DFT results

According to r2SCAN+rVV10, aluminum-doped HfO2 in the polar Pca2_1 phase, Al on 6.25% of cation sites with compensating V_O on 1.56% of O sites (Hf30Al2O63 SQS supercell, one configuration, matched to the polar phase's (001) plane at +3% biaxial strain, own lowest-energy orientation) has a V/N_cation of 34.04 Å³ and a (σ_xx + σ_yy)/2 with z along the plane normal, tensile positive of 7.6 GPa. At the r2SCAN+rVV10 level, HfO2:Y (6.25 cat%) in the monoclinic P21/c phase with compensating V_O on 1.56% of sites (Hf30Y2O63 SQS supercell, one configuration, matched to the polar phase's (111) plane at +2% biaxial strain, own lowest-energy orientation) shows a V/N_cation of 33.52 Å³ and a (σ_xx + σ_yy)/2 with z along the plane normal, tensile positive of -2.5 GPa. According to r2SCAN+rVV10, HfO2:Ti (Pca2₁, Ti on 6.25% of cation sites) ((001) growth plane, +2% biaxial strain, disorder represented by a single quasi-random Hf30Ti2O64 supercell) has a V/N_cation of 33.83 Å³, a ⟨δ_polar⟩ of the anions from fluorite sites of 0.248 Å and a (σ_xx + σ_yy)/2 with z along the plane normal, tensile positive of 7.7 GPa. According to r2SCAN+rVV10, monoclinic ZrO2 (P21/c) alloyed with Ti at 6.25% of the metal sites (Zr30Ti2O64 SQS supercell, one configuration, matched to the polar phase's (111) plane at 0% biaxial strain, own lowest-energy orientation) (remark: the monoclinic phase is strongly distorted) has a V/N_cation of 35.28 Å³ and a (σ_xx + σ_yy)/2 with z along the plane normal, tensile positive of 2.7 GPa. At the r2SCAN+rVV10 level, non-polar orthorhombic (Pbcn) HfO2 with Gd on 6.25% of the cation sites, Ti on 3.12% of the cation sites and compensating vacancies on 1.56% of the O sites (stress-free, one quasi-random Hf29Gd2TiO63 cell) shows a V/N_cation of 36.39 Å³. According to r2SCAN+rVV10, polar orthorhombic (Pca21) ZrO2 with Sr on 3.12% of the cation sites and compensating vacancies on 1.56% of the O sites ((111) film at 0% biaxial strain, one quasi-random Zr31SrO63 cell, uniform polarization reversal through the tetragonal structure) has a V/N_cation at the transition state of 34.13 Å³ and a calculated band gap E_g (at the transition state) of 4.2 eV. At the r2SCAN+rVV10 level, tetragonal (P42/nmc) Hf0.5Zr0.5O2 with Ti on 6.25% of the cation sites (clamped to the polar phase's (001) plane at +1% biaxial strain, in its own lowest orientation, one quasi-random Hf15Zr15Ti2O64 cell) (remark: the tetragonal cell is distorted, and is tetragonal only on average) shows a V/N_cation of 33.84 Å³ and a (σ_xx + σ_yy)/2 with z along the plane normal, tensile positive of 1.5 GPa. At the r2SCAN+rVV10 level, polar Pca2₁ ZrO2 with cation-site Ta and anion-site N fractions of 3.12% and 1.56% respectively (cell and ions relaxed to zero stress, single Zr31TaO63N SQS cell) shows a V/N_cation of 33.83 Å³ and a ⟨δ_polar⟩ of the anions from fluorite sites of 0.287 Å. At the r2SCAN+rVV10 level, monoclinic (P21/c) Hf0.5Zr0.5O2 with Al on 12.5% of the cation sites and compensating vacancies on 3.12% of the O sites (clamped to the polar phase's (001) plane at +2% biaxial strain, in its own lowest orientation, one quasi-random Hf14Zr14Al4O62 cell) shows a V/N_cation of 34.00 Å³ and a (σ_xx + σ_yy)/2 with z along the plane normal, tensile positive of 0.5 GPa. At the r2SCAN+rVV10 level, antipolar orthorhombic (Pbca) HfO2 with Al on 12.5% of the cation sites and compensating vacancies on 3.12% of the O sites (stress-free, one quasi-random Hf28Al4O62 cell) shows a V/N_cation of 32.11 Å³. At the r2SCAN+rVV10 level, wz-ZnO with a cation-site Mg concentration of 50% ((0001) growth plane, +3% biaxial strain, disorder represented by a single quasi-random Zn24Mg24O48 supercell) shows a V/N_cation of 23.69 Å³, a lattice parameter ratio c/a of 1.462, a mean u parameter of 0.4091 and a (σ_xx + σ_yy)/2 with z along the plane normal, tensile positive of 4.3 GPa. According to r2SCAN+rVV10, (Y,Si):ZrO2, tetragonal P42/nmc, 6.25% Y plus 3.12% Si cation-site substitution with compensating vacancies on 1.56% of O sites (cell and ions relaxed to zero stress, single Zr29Y2SiO63 SQS cell) has a V/N_cation of 33.82 Å³. According to r2SCAN+rVV10, HfO2 (polar orthorhombic, No. 29) doped with Sc and Nb on 3.12% and 3.12% of the cation sites respectively (σ = 0, Hf30ScNbO64 SQS (one configuration), lowest path found for P reversal of 32 f.u., no constraint on the path) has a V/N_cation at the transition state of 32.77 Å³ and a calculated band gap E_g (at the transition state) of 3.6 eV. At the r2SCAN+rVV10 level, NaCl-type GaN with Lu substituting 25% of the cations (cell and ions relaxed to zero stress, single Ga36Lu12N48 SQS cell) shows a V/N_cation of 20.90 Å³. At the r2SCAN+rVV10 level, polar o-phase (Pca21) HfO2 containing uncompensated O vacancies at a site concentration of 3.12% ((111) film under 0% biaxial epitaxial strain, Hf32O62 cell) shows a V/N_cation of 32.94 Å³, a ⟨δ_polar⟩ of the anions from fluorite sites of 0.302 Å and a (σ_xx + σ_yy)/2 with z along the plane normal, tensile positive of -0.1 GPa. According to r2SCAN+rVV10, tetragonal (P42/nmc) Hf0.5Zr0.5O2 with Fe on 12.5% of the cation sites and compensating vacancies on 3.12% of the O sites (stress-free, one quasi-random Hf14Zr14Fe4O62 cell) (remark: the tetragonal cell is distorted, and is tetragonal only on average) has a V/N_cation of 33.00 Å³ and a total spin magnetic moment per cell, from a ferromagnetic starting configuration of 20 μB. According to r2SCAN+rVV10, Zr-doped orthorhombic Pbcn HfO2 with 50% of cation sites doped (cell and ions relaxed to zero stress, single Hf16Zr16O64 SQS cell) has a V/N_cation of 36.69 Å³. At the r2SCAN+rVV10 level, wurtzite AlN with Mg on 25% of the cation sites and Zr on 25% of the cation sites (stress-free, one quasi-random Al24Mg12Zr12N48 cell) shows a V/N_cation of 24.03 Å³, a lattice parameter ratio c/a of 1.503 and a mean u parameter of 0.4010. According to r2SCAN+rVV10, La-doped antipolar orthorhombic Pbca Hf0.5Zr0.5O2 with 6.25% La on the cation sites and 1.56% charge-compensating O vacancies on the O sites (Hf15Zr15La2O63 SQS supercell, one configuration, matched to the polar phase's (001) plane at +2% biaxial strain, own lowest-energy orientation) has a V/N_cation of 34.56 Å³ and a (σ_xx + σ_yy)/2 with z along the plane normal, tensile positive of 6.5 GPa. At the r2SCAN+rVV10 level, wz-Al0.75Sc0.25N with a cation-site B concentration of 8.33% ((0001) growth plane, -2% biaxial strain, disorder represented by a single quasi-random Al32Sc12B4N48 supercell) shows a V/N_cation of 21.59 Å³, a lattice parameter ratio c/a of 1.608, a mean u parameter of 0.3772 and a (σ_xx + σ_yy)/2 with z along the plane normal, tensile positive of -6.9 GPa. According to r2SCAN+rVV10, wurtzite Al0.67Sc0.33N with Lu on 8.33% of the cation sites (stress-free, one quasi-random Al28Sc16Lu4N48 cell, lowest unconstrained path found for polarization reversal in 48 formula units) has a V/N_cation at the transition state of 23.72 Å³, a c/a ratio at the transition state of 1.422 and a calculated band gap E_g (at the transition state) of 2.5 eV. According to r2SCAN+rVV10, wz-GaN with a cation-site Sc concentration of 41.7% ((0001) film, ε_xx = ε_yy = 0%, single SQS cell (Ga28Sc20N48), lowest unconstrained switching pathway found, 48 f.u. switched) has a V/N_cation at the transition state of 25.29 Å³, a c/a ratio at the transition state of 1.578 and a calculated band gap E_g (at the transition state) of 2.7 eV. According to r2SCAN+rVV10, layered hexagonal (held flat) AlN with Dy on 16.7% of the cation sites (stress-free, one quasi-random Al40Dy8N48 cell) has a V/N_cation of 21.94 Å³ and a lattice parameter ratio c/a of 1.293. At the r2SCAN+rVV10 level, wurtzite GaN with Mg on 37.5% of the cation sites and W on 12.5% of the cation sites (stress-free, one quasi-random Ga24Mg18W6N48 cell) shows a V/N_cation of 24.43 Å³, a lattice parameter ratio c/a of 1.574 and a mean u parameter of 0.3900.